Calculated properties

r²SCAN ΔSCF predicts that a nearest-neighbor Al_Zn–Vac_Zn pair in zinc-blende ZnSe [F-43m, no. 216] (charge -1, atom: Se with 3 Zn at 2.38 to 2.39 Å, 2.3 Å from the defect) (remark: such values missed their lab check, which had only other elements) has a Se 3d core-level shift relative to the perfect crystal of -1.09 eV, an initial-state contribution to the Se 3d core-level shift relative to the perfect crystal of -1.12 eV and a screening contribution to the Se 3d binding-energy shift with respect to the pristine crystal of 0.03 eV.